Within SOGGA11, monoclinic La<sub>3</sub>Cu<sub>2</sub>Zn<sub>4</sub> [C2/m] (remark: doubtful: it includes the strain energy of another functional's geometry) is found to have an E<sub>form</sub> of -0.29 eV per atom.
HfMoCN [R3m] was studied in PBEsol, where its E<sub>form</sub> equals -0.84 eV per atom.
Zr6RuTeSe [P-6] was studied in r²SCAN-L, where its E<sub>form</sub> equals -0.66 eV per atom.
Within SCAN+rVV10, tetragonal Co<sub>2</sub>WSi<sub>3</sub> [P-4m2] is found to have an E<sub>form</sub> of -0.34 eV per atom.
Within MS1, MgGeP2 [I-42d] is found to have an E<sub>form</sub> of -0.39 eV per atom.
orthorhombic Ge<sub>4</sub>S<sub>3</sub>Se [Pmm2] was studied in r²SCAN+rVV10, where its E<sub>form</sub> equals -0.23 eV per atom.
stannite-type CuMn<sub>2</sub>InSe<sub>4</sub> was studied in HSE06, where its E<sub>form</sub> equals -0.82 eV per atom.
Within MACE-MPA-0 (machine-learned potential), orthorhombic InBPAs [Pmn2<sub>1</sub>] is found to have an E<sub>form</sub> of 0.06 eV per atom.
Pb4SnSe5 [R-3m] was studied in r²SCAN, where its E<sub>form</sub> equals -0.63 eV per atom.
Within rSCAN, tetragonal RuIn<sub>3</sub> [P4<sub>2</sub>/mnm] (remark: doubtful: it includes the strain energy of another functional's geometry) is found to have an E<sub>form</sub> of -0.23 eV per atom.
Within r²SCAN+SOC, tetragonal Ta<sub>4</sub>NbC<sub>5</sub> [I4/m] (remark: doubtful: it includes the strain energy of another functional's geometry) is found to have an E<sub>form</sub> of -0.73 eV per atom.
Within LDA, tetragonal NaPb<sub>2</sub>GaO<sub>4</sub> [I-42m] is found to have an E<sub>form</sub> of -1.50 eV per atom.
TaRe2S3Se3 [Cm] was studied in r²SCAN+D3(BJ) (remark: doubtful: it includes the strain energy of another functional's geometry), where its E<sub>form</sub> equals -0.70 eV per atom.
Within LDA, cubic AgBC<sub>4</sub>N<sub>4</sub> (silver tetracyanoborate) [P-43m] (remark: doubtful: it includes the strain energy of another functional's geometry) is found to have an E<sub>form</sub> of 0.36 eV per atom.
Within r²SCAN+SOC, RhPt5 [Cmmm] is found to have an E<sub>form</sub> of -0.01 eV per atom.
Within PBEsol, monoclinic Ni<sub>2</sub>GaSnAl [P2<sub>1</sub>/m] is found to have an E<sub>form</sub> of -0.40 eV per atom.